NaLaSi4 (P-3m1) / DFT (r2SCAN) / density: 3.39 g/cm³ / energy above competing phases: 69 meV/atom / cohesive energy: 4.26 eV/atom / states at Fermi level: 0.16 per eV per atom
umangite (Cu3Se2) / DFT (r2SCAN) / density: 6.69 g/cm³ / energy above competing phases: -30 meV/atom / cohesive energy: 3.54 eV/atom / states at Fermi level: 0.78 per eV per atom [observed: density 6.604 g/cm³ (umangite, X-ray density)]
YZr4N4 (I4/m) / DFT (r2SCAN) / density: 6.71 g/cm³ / energy above competing phases: 37 meV/atom / cohesive energy: 6.85 eV/atom / states at Fermi level: 0.33 per eV per atom
Nb2NiSeS4 (Cmcm) / r2SCAN+rVV10 / density: 4.67 g/cm³ / energy above competing phases: 65 meV/atom / cohesive energy: 5.18 eV/atom / states at Fermi level: 0.21 per eV per atom